Calculated properties

SrCaHf2O6 (I-42m); DFT-PBE; E_f: -3.4 eV/atom
orthorhombic NbV₃O₈ (Immm); DFT-PBEsol; mean density of states in a window of roughly ±0.4 eV centred on EF: 0.459 states/eV per atom; spin polarisation in the vicinity of the Fermi level: 81.78 %; largest local magnetic moment (spin contribution): 1.332 μB
monoclinic WTa₅Cr₂N₈ (C2/m); RPBE; magnetic moment: 0.1 μB per atom
PbCrSi (C2); DFT-PBEsol; mean density of states in a window of roughly ±0.2 eV centred on EF: 0.753 states/eV per atom; spin polarisation in the vicinity of the Fermi level: 13.89 %; largest local magnetic moment (spin contribution): 2.127 μB